PET-MAD-S 1.6 (machine-learned potential) predicts that orthorhombic Pd4Cu3Ag2 in Immm, #71 has a shear modulus (VRH average) of 38.76 GPa, a Hill-averaged Young's modulus of 106.1 GPa, a ν_H of 0.368, a longitudinal wave velocity of the polycrystalline aggregate of 4.178 km/s, a speed of sound (shear waves, polycrystal) of 1.908 km/s and a Debye temperature from elastic constants of 263.1 K.
EAM (force field) predicts that trigonal FeCo9Pt2 in P3m1, #156 has a shear modulus (VRH average) of 55.52 GPa, a Hill-averaged Young's modulus of 151.7 GPa, an elastic modulus C11 of 248.3 GPa, an elastic modulus C12 of 169.6 GPa, an elastic modulus C13 of 135.7 GPa and an elastic modulus C33 of 331.3 GPa.
DFT-PBEsol predicts that tetragonal LiMg2AlSe4 in I-4, #82 has a shear modulus (VRH average) of 16.28 GPa, a Hill-averaged Young's modulus of 43.47 GPa, an elastic modulus C11 of 57.35 GPa, an elastic modulus C12 of 38.55 GPa and an elastic modulus C13 of 36.77 GPa.
DFT (r2SCAN) predicts that tetragonal Hf3GeO8 in I-42m, #121 (with the lattice vectors of Hf3SiO8) has a shear modulus (VRH average) of 66.38 GPa, a Hill-averaged Young's modulus of 183.1 GPa, an elastic modulus C11 of 441.2 GPa, an elastic modulus C12 of 234.2 GPa and an elastic modulus C13 of 141.1 GPa.